According to r²SCAN+D3(BJ), HfSe₂Te₂Zr (space group P2/m, no. 10) (ε_[001] = +1.2%, uniaxial) has an a of 6.565 angstrom, a lattice parameter b of 3.865 angstrom, a c lattice constant of 6.770 angstrom, a ρ_calc of 6.609 g/cm³, an average distance from each atom to its closest neighbor of 2.749 angstrom and a minimum first-shell distance around Te of 2.876 angstrom.